Computed values

interfacial P in the Ir(111)/Si3N4(0001) coincidence interface (beta polymorph of Si3N4), area per solute 1.60 nm², supercell with 25:3 surface cells, rotation angle 30°, in-plane strains in Si3N4 of 3.2% and 3.2% by r2SCAN (remark: not checked against measurements; an idealized interface, with no sites tried inside the Si3N4; the fracture surfaces are metastable; includes a transfer of charge that parted faces wouldn't have) → solute free-surface segregation energy, Si3N4 fracture surface vs bulk Ir substitutional site (negative if favourable) -1.42 eV
Mn at the Σ3 symmetric tilt boundary with (111) boundary plane and [1-10] tilt axis in fcc Ir, 1 solute atom per 0.77 nm² by r2SCAN (remark: not checked against measurements) → solute segregation energy at the as-cleaved fracture surface, no redistribution to more stable sites, relative to a substitutional site in bulk Ir (negative means attraction to the surface) -0.21 eV